Simulation summary

| Formula | Case | Functional | Remark | Energy shift of the bands in cation layer 1 upon defect formation (E$_F$ set to zero) [eV] | Energy shift of the bands in cation layer 2 upon defect formation (E$_F$ set to zero) [eV] | Energy shift of the bands in cation layer 3 upon defect formation (E$_F$ set to zero) [eV] | Energy shift of the bands in cation layer 4 upon defect formation (E$_F$ set to zero) [eV] | Energy shift of the bands in cation layer 5 upon defect formation (E$_F$ set to zero) [eV] | Energy shift of the bands in cation layer 6 upon defect formation (E$_F$ set to zero) [eV] |
|---|---|---|---|---|---|---|---|---|---|
| shorted metal-ferroelectric-metal structure of Pca2_1 Hf$_{0.5}$Zr$_{0.5}$O$_2$(001) with Ta-terminated TaN(111) as top and bottom electrodes | 8 cation planes thick, ordered alloy, rock-salt TaN strained to fit the film, abrupt single-domain model, polarization counted from cubic fluorite, polarized from bottom to top, with one O vacancy in the outermost layer at the bottom interface, one per 79 Å², neutral cell, planes counted from the interface that the polarization points away from | r2SCAN+rVV10 | not checked against measurements; an electrode reconstructed | 0.04 | -0.11 | -0.10 | -0.09 | -0.08 | -0.06 |